DFT results

compound  space group  case  method  volume [Å³ per atom]
HfNbO4  Pmmn  +1.5% biaxial strain in the (001) plane  r2SCAN+rVV10  11.0
ordered MgSn0.75Si0.25N2  P3m1  -  DFT-PBE  13.5